Compound & System & Method & Remark & Result \\
\hline
α-cristobalite SiO2(101) with 4.9 single silanols per nm² & band of the antisymmetric C-H stretch of CH2 bonded to C and N (one mode per cell) at the reacting site after the step O-H* + SiMe3(NEt2) → O-SiMe2(NEt2)* + CH4, 1.6 nm² cell & r2SCAN+rVV10 & such values missed their lab check in r2SCAN+rVV10; the product may have lower forms & harmonic wavenumber 3064 cm-1; anharmonic wavenumber (Morse estimate) 2935 cm-1; harmonic wavenumber with D in place of H 2272 cm-1 \\
wurtzite GaN & B$_\text{Ga}$–In$_\text{Ga}$ pair, charge +1, C1 symmetry, local vibrational mode: the 6th highest of 9, mostly of atoms other than the defect's B, in a phonon gap & r2SCAN & its lab check passed, but had no case like this & harmonic wavenumber 485 cm-1; harmonic wavenumber (¹⁵N in place of ¹⁴N at an N 1.51 Å from the defect's B) 477 cm-1 \\